First-principles data

BaAlH5 (#33) by r²SCAN+rVV10 -> mean atomic volume 11.5 Å3/atom
Bi3SI3 (#11) by r²SCAN+rVV10 -> ρ 6.38 g cm⁻³, ΔE vs. competing phases 35 meV per atom, atomisation energy per atom 2.53 eV per atom
half-Heusler TiRuSb by r²SCAN -> RMS Fermi velocity v_F,rms 2.97 10⁵ m/s
silver(I) tricyanomethanide (#11) by derived from perturbation theory for the dielectric response (r²SCAN) -> birefringence in the layer plane 0.472
Ni2TiAl (Fm-3m) by GGA-PBEsol -> 300 K nanowire resistivity for a square cross section 8 nm on a side 48.4 μΩ-cm
alpha-zinc metaphosphate by r²SCAN (remark: without LO-TO splitting) -> highest phonon wavenumber at q = 0 (without LO–TO splitting) 1260 cm-1
ScTaS4 (#3) by HSE -> theoretical electronic band gap 1.34 eV
Ti3N (#162) by r²SCAN -> mean atomic volume 13.9 Å3/atom